DFT results

Formula & Case & Theory & Remark & ΔE$_B$(As 3d) with respect to the mean E$_B$ inside the In$_{0.5}$Ga$_{0.5}$As without the defect [eV] \\
\hline
Al2O3 on As-terminated In0.5Ga0.5As(001) & As atom (bonded to 1 H at 1.50 Å, 1 Al at 2.45 Å, 1 Ga at 2.52 Å and 1 In at 2.65 Å; bonded to the added H; 1.4 Å into the In0.5Ga0.5As from the interface) at a regular As-As bond with added 2 H (charge 0; 1.2 Å into the In0.5Ga0.5As from the interface) in a stack & HSE06 ΔSCF & atoms' shifts narrowly missed their lab check; one small model of the interface; the alloy is an ordered stand-in; atoms move off their sites & 0.37 \\